Calculated properties

formula	symmetry	theory	result
Ru₂CoZrB	P4/mmm	r2SCAN meta-GGA	modulus of elasticity in shear 126 GPa; Young's modulus E 318 GPa; Poisson's ratio (μ) 0.26; ρ 9.16 g/cm³; bulk modulus (K) 223 GPa; universal elastic anisotropy (AU) 0.38
Zn₈Cu₃Sc₃	Immm	r2SCAN meta-GGA	mean net atomic charge of Sc from Bader analysis 1.55 e; mean net atomic charge of Cu from Bader analysis -0.36 e; mean net atomic charge of Zn from Bader analysis -0.45 e
CdNa₂SiO₄	I4̄	r2SCAN with spin–orbit coupling	VB spin splitting 2 meV; spin-splitting energy ΔE (CB) 0.00 meV
CrKS₃	Immm	r2SCAN+rVV10 shifted to the HSE06 gap	long-wavelength refractive index 2.54; clamped-ion dielectric permittivity ε(∞) 6.45; index of refraction at 589 nm 3.01; double refraction at long wavelengths 0.536; birefringence at 589 nm 0.996; direct absorption edge (α = 1 μm⁻¹) 2.31 eV
CmSiS3	P21/c	r2SCAN meta-GGA	minimum Si–S interatomic distance 2.11 angstrom; minimum Cm–S interatomic distance 2.81 angstrom
V₆PbO₁₁	Cc	r2SCAN+U	Pugh's ratio B/G 2.17; longitudinal sound velocity 6.75 km/s; shear sound velocity 3.60 km/s; average acoustic velocity 4.02 km/s; θD 543 K; minimum lattice thermal conductivity κ_min 1.6 W/m·K
Ir4Ge3Si	Pm	r2SCAN meta-GGA	second-order elastic constant C11 405 GPa; second-order elastic constant C12 160 GPa; second-order elastic constant C13 130 GPa; second-order elastic constant C22 193 GPa; second-order elastic constant C23 167 GPa; second-order elastic constant C33 290 GPa
ordered Ba₀.₅Sr₀.₅SO₃	C2/c	r2SCAN shifted to the HSE06 gap	long-wavelength refractive index 1.72; clamped-ion dielectric permittivity ε(∞) 2.97; index of refraction at 589 nm 1.74; double refraction at long wavelengths 0.095; birefringence at 589 nm 0.099; Abbe no. 50